An O atom (bonded to 3 In and 1 Zn; 2.96 Å from the defect) (the lower in coupling of 2 such) at an O vacancy holding one H (charge -1; as H on metal; the missing O was bonded to 1 Ga and 2 Zn; nearest metals In at 1.6 Å, In at 1.8 Å, Zn at 1.9 Å, Zn at 3.5 Å and In at 3.6 Å) in amorphous multicomponent oxide with In, Ga and Zn cations in a mole ratio of 5:1:3 was studied in r2SCAN (remark: such values missed their lab check; a learned potential made the glass; it may ionize in a larger cell; metals trap two of the electrons, and in HSE06 such forms are almost never as stable as charge +1), where its ¹⁷O quadrupole coupling C_Q (eQV_zz/h) equals 0.84 MHz and its electric field gradient asymmetry parameter equals 0.37. Within r²SCAN + dilute-defect thermodynamics, the point defect V_Al in Al5W (P6_322) (site of multiplicity 2 and symmetry 3.2, lowest such form found) (remark: this method missed its lab check on diffusion in compounds) is found to have an apparent activation energy of defect formation at 300 °C in the perfectly stoichiometric compound of 1.71 eV, an apparent defect formation energy at 300 °C, 0.2 at.% excess Al of 1.95 eV and an apparent defect formation energy at 300 °C, 0.2 at.% excess W of 1.41 eV. the 3-cation-layer free-standing (0001) slab of hexagonal wurtzite GaN (P63mc) (bare, faces named by its polarization as cut) was studied in PBEsol on r²SCAN+rVV10 geometries (remark: not checked against measurements; the film left that phase as it relaxed, and what it became depends on the search), where its surface excess energy per unit area relative to the parent crystal, averaged over both sides equals 1.785 J m-2, its ΔE vs. bulk WZ (P63mc) equals 652.4 meV per cation and its difference in vacuum energy level, positively poled face minus negatively poled face equals 0.00 eV. The reaction B-O + H2 → B-H + H-O of one molecule with one B-O bond in borophosphosilicate glass (BPSG) with 3 B and 2 P atoms per 14 Si atoms (Si28B6P4O75 cell) (at one 1.35 Å bond picked for a low transition state, with the attacked B bonded to 3 O, and the leaving O to 1 B and 1 Si at an angle of 134° to the bond) was studied in transition-state theory on r²SCAN+rVV10 (remark: not checked against measurements; the glass is a bond-switching model; the highest of 2 saddles; the attacked bond doesn't fully break; no tunnelling or back reaction), where its log10 of the attempt frequency in s⁻¹ at 25 °C, including the zero-point energy factor equals 12.8, its log10 of the rate constant in s⁻¹ from the pre-reaction complex at 400 °C equals 7.0, its log10 of the reaction rate per bond in s⁻¹ at 400 °C, in equilibrium with the gas at 1 bar equals -0.6, its log10 of the attempt frequency in s⁻¹ at 400 °C, including the zero-point energy factor equals 12.4, its log10 of the rate constant in s⁻¹ from the pre-reaction complex at 900 °C equals 9.1 and its log10 of the reaction rate per bond in s⁻¹ at 900 °C, in equilibrium with the gas at 1 bar equals 2.3. The point defect S_O in cubic Sc2O3 was studied in DD-RSH-CAM, where its distance between S and its nearest neighbor Sc in the 0 charge state equals 2.32 Å and its displacement of S from the lattice site in charge state 0 equals 0.31 Å. Within r²SCAN with spin–orbit coupling, HfVSi (P4/nmm) (r2SCAN structure) is found to have a Fermi velocity averaged over the Fermi surface of 4.88 ×10⁵ m/s. a 2-atom Rh cluster on bare Ge(100), with buckled dimers (p(2×2)) (lowest form found, including any reaction with the surface) was studied in r²SCAN+rVV10 (remark: may include a change of the surface itself; an atom lies within the surface; it reacts with the surface, and a lower structure may well be missing), where its shortest Rh-Rh internuclear distance in the cluster equals 3.01 Å, its shortest bond length to surface Ge equals 2.34 Å, its total Bader charge of the cluster equals -1.04 e, its Σm_Hirshfeld over the cluster atoms (spin only) equals 0.0 Bohr magnetons and its E_adh (vs. isolated cluster at its as-adsorbed geometry, positive if bound) equals 9.46 eV. The B–vacancy complex in Ti (P6_3/mmc) (B next to 12 Ti, including the vacancy's formation, B taken from α-rhombohedral B) was studied in r2SCAN (remark: not checked against measurements), where its energy of solution ΔE_sol (ZPE not included) equals 0.85 eV.